Calculated properties

Q: What does rev-vdW-DF2 give for orthorhombic SnGeSeTe (Pmc21, No. 26) (remark: doubtful: the gap is so narrow that the bands may be inverted)?
A: The electron band mass is 0.19 m_0.

Q: What does DFT (PBE) give for rhombohedral SrCaPt3O8 (R3m, No. 160) (uniaxially strained by -2.4% along [11-20]) (remark: doubtful)?
A: The electron band mass is 1.46 m_0.

Task: estimate the DFT (PBEsol) result for orthorhombic Ba2SrTi3O9 (Cmmm, No. 65) (ε_biax = -1% in the (001) plane).
Answer: electron band mass 0.56 m_0

Task: estimate the DFT (PBE) result for InAlN2 (P3m1).
Answer: electron band mass 0.13 m_0